FeIr4Zn2Ge (P4/mmm) by DFT (r2SCAN) -> field gradient Vzz (Fe) 0.96 ×10²¹ V/m², field gradient's asymmetry (Fe) 0.00, field gradient Vzz (Ge) 0.15 ×10²¹ V/m², field gradient's asymmetry (Ge) 0.00, quadrupole coupling size (Ge) 0.720 MHz, highest NQR line (Ge) 0.120 MHz
NiMoAs (Pnma) by DFT (r2SCAN) -> field gradient Vzz (Mo) -5.30 ×10²¹ V/m², field gradient's asymmetry (Mo) 0.05, quadrupole coupling size (Mo) 2.82 MHz, highest NQR line (Mo) 0.845 MHz, field gradient Vzz (Ni) 2.14 ×10²¹ V/m², field gradient's asymmetry (Ni) 0.56
Zr$_{5}$MgP$_{6}$ (C2/m) by DFT (r2SCAN) -> field gradient Vzz (Mg) -0.06 ×10²¹ V/m², field gradient's asymmetry (Mg) 0.09, quadrupole coupling size (Mg) 0.268 MHz, highest NQR line (Mg) 0.080 MHz
α-TiNBr (Pmmn) by r²SCAN+rVV10 -> field gradient Vzz (Ti) 5.68 ×10²¹ V/m², field gradient's asymmetry (Ti) 0.59, quadrupole coupling size (Ti) 33.9 MHz, highest NQR line (Ti) 7.00 MHz, field gradient Vzz (N) 0.47 ×10²¹ V/m², field gradient's asymmetry (N) 0.43
Al$_{8}$PdSc$_{2}$ (P4/mmm) by DFT (r2SCAN) -> field gradient Vzz (Sc) -0.11 ×10²¹ V/m², field gradient's asymmetry (Sc) 0.00, quadrupole coupling size (Sc) 0.612 MHz, highest NQR line (Sc) 0.131 MHz, field gradient Vzz (Pd) 2.05 ×10²¹ V/m², field gradient's asymmetry (Pd) 0.00
Au3NbTe2Se2 (Cmm2) by r²SCAN+rVV10 -> field gradient Vzz (Se) -12.9 ×10²¹ V/m², field gradient's asymmetry (Se) 0.03
Sr2InBi2 (Cmc21) by r²SCAN+rVV10 -> field gradient Vzz (In) 7.58 ×10²¹ V/m², field gradient's asymmetry (In) 0.70, quadrupole coupling size (In) 141 MHz, highest NQR line (In) 22.6 MHz
Al$_{4}$Ni$_{13}$Y$_{6}$ (Im$\bar{3}$m) by DFT (r2SCAN) -> field gradient Vzz (Y) 3.37 ×10²¹ V/m², field gradient's asymmetry (Y) 0.00, field gradient Vzz (Al) 3.44 ×10²¹ V/m², field gradient's asymmetry (Al) 0.00, quadrupole coupling size (Al) 12.2 MHz, highest NQR line (Al) 3.66 MHz